AlN (P6$_{3}$mc, hexagonal), ordered alloy with calcium at a site fraction x = 1/8 on the aluminum sublattice, wurtzite structure, neutral Al7CaN8 cell of symmetry Cm, in shear on (10-10) along [-12-10], other stresses relaxed by RPBE (remark: the cell distorts with no load, and only one orientation of that was followed) => Cauchy shear stress at 1.4% shear strain 1.18 GPa, Cauchy shear stress at 3.5% shear strain 2.90 GPa, Cauchy shear stress at 7% shear strain 5.54 GPa, Cauchy shear stress at 10.5% shear strain 7.75 GPa, Cauchy shear stress at 14% shear strain 9.40 GPa, Cauchy shear stress at 15.8% shear strain 10.0 GPa
Si (Fd-3m), ordered alloy with Zn on 1 of 16 Si sites, neutral Si15Zn cell of symmetry F-43m, in shear on (111) along [11-2], other stresses relaxed by GGA-PBEsol => Cauchy shear stress at 1.4% shear strain 0.44 GPa, Cauchy shear stress at 3.5% shear strain 1.03 GPa, Cauchy shear stress at 7% shear strain 2.07 GPa, Cauchy shear stress at 10.5% shear strain 3.11 GPa, Cauchy shear stress at 14% shear strain 4.04 GPa, Cauchy shear stress at 17.5% shear strain 4.78 GPa